Simulation summary

Crystal, Space group, Case, experiment, Theory, Remark, Formation energy [eV]
fcc Ag, -, "V_Ag⁰ defect, relative to the pure elements, supercell of 27 atoms", "Ag (Fm-3m): vacancy formation energy 1.09 eV (single vacancy, bulk and X-ray expansion)", MACE-MPA-0 (machine-learned potential), -, 0.77
NbWMo, P3m1, "V_W⁰ defect, relative to the pure elements, supercell of 27 atoms", -, PET-MAD-S 1.6 (machine-learned potential), -, 3.15
InSb₃Se₃Te₃, P1, "V_Te⁰ defect (next to 2 In and 1 Sb), relative to the pure elements, supercell of 30 atoms", -, PET-MAD-S 1.6+D3(BJ) (machine-learned potential), -, 1.46
RuNiGeSi, P2₁, "V_Ge⁰ defect, relative to the pure elements, supercell of 32 atoms", -, DFT (PBE), doubtful: it includes the strain energy of another functional's geometry, 1.66